Calculated properties

r2SCAN gives Ga$_{2}$Y (P6/mmm) a mean Y Bader volume of 16.9 Å^3 and a mean Ga Bader volume of 22.8 Å^3.

r2SCAN predicts that Ga$_{2}$Ir$_{2}$Co$_{2}$FeTi (P$\bar{4}$m2) has an average interband contribution to Im(ε) in the 800–2500 nm range of 14.

r²SCAN+rVV10 predicts that Sn$_{2}$Sr$_{2}$As$_{2}$P (C2/m) has a Sr 4d PDOS at E$_{F}$ (states/eV/Sr atom) of 0.088, a Sn 5s PDOS at E$_{F}$ (states/eV/Sn atom) of 0.12, a Sn 5p PDOS at E$_{F}$ (states/eV/Sn atom) of 0.18, an As 4s PDOS at E$_{F}$ (states/eV/As atom) of 0.012, an As 4p PDOS at E$_{F}$ (states/eV/As atom) of 0.19 and a P 3p PDOS at E$_{F}$ (states/eV/P atom) of 0.077.

r2SCAN gives ordered In$_{0.75}$Ga$_{0.25}$ (Cmcm) a ρλ figure of merit along the worst transport axis of 9.17 ×10⁻¹⁶ Ω m².

r²SCAN+U gives NaMnMoF6 (P-31c) a V/N of 13.8 A^3/atom.

HSE06 gives HfCu$_{2}$Te$_{2}$Se (C2/m) a theoretical minimum direct band gap of 1.09 eV, a theoretical band gap with SOC of 0.76 eV and a theoretical direct band gap with SOC of 1.01 eV.

r2SCAN gives InLi$_{2}$NaCl$_{6}$ (R3) an effective hole mass parallel to the ab plane of 7.6 mₑ and a c-axis hole mass m$_{h}$,c of 6.8 mₑ.

r²SCAN+rVV10 shifted to the HSE06 gap predicts that NdTlBr$_{4}$ (C2/c) has a principal refractive index at 589 nm (axis inclined 24° to c) of 1.92, a n (λ = 589 nm, E at 48° to a) of 1.97 and a refractive index at 589 nm for light polarized along b of 2.02.

r2SCAN predicts that MgZn2Al2 (I4/mmm) has an imaginary part of the interband dielectric function at 3 eV of 17 and an imaginary part of the interband dielectric function at 5 eV of 2.5.

r2SCAN predicts that SrWON2 (P1) has a theoretical minimum direct band gap of 0.63 eV and a theoretical band gap with SOC of 0.61 eV.

r2SCAN predicts that In$_{3}$Au$_{4}$Y (R$\bar{3}$m) has a V/N of 21.1 A^3/atom.

r2SCAN predicts that Co$_{2}$ThAs$_{2}$ (P4/nmm) has a mean Th Bader volume of 20.6 Å^3, a mean Co Bader volume of 12.6 Å^3 and a mean As Bader volume of 17.7 Å^3.